Simulation summary

Task: estimate the HSE06 ΔSCF on r2SCAN+rVV10 geometries result for a surface O atom (bonded to 3 Hf; 3.3 Å below the adsorbate-free surface's top heavy atom; one of 3 alike) beside intact adsorbed ZrCp(NMe2)3 on surface-fluorinated (-111)-oriented monoclinic HfO2 (fluorine areal density 18.3 nm⁻²) (surface coverage 0.76 nm⁻²) (remark: its lab check passed, but had no case like this; the surface is metastable, as it has a lower form; partly dissociated, with a bond stretched by over 18%; a bond of the surface opens).
Answer: O 1s BE (vs. E_vac of the adsorbate-free surface, one-point calibration to experiment) 537.64 eV and O 1s binding energy shift relative to the substrate peak -0.31 eV

Q: What does r2SCAN ΔSCF on r2SCAN+rVV10 geometries give for a surface O atom (bonded to H and Si, and to Co of the adsorbate; donating an H bond to O; 0.3 Å below the adsorbate-free surface's top heavy atom) beside the adsorbed product of the step Co(CO)3(NO) → Co(CO)2(NO)* + CO on α-cristobalite SiO2(101) with 4.9 Q³ silanols/nm² (surface coverage 0.61 nm⁻²) (remark: its lab check passed, but had no case like this; the product may have lower forms)?
A: The O 1s BE (vs. E_vac of the adsorbate-free surface, one-point calibration to experiment) is 539.11 eV, the O 1s binding energy shift relative to the substrate peak is 1.14 eV, the O 1s initial-state shift vs. the substrate line is 1.04 eV and the screening component of the substrate-referenced oxygen 1s binding-energy shift is 0.10 eV.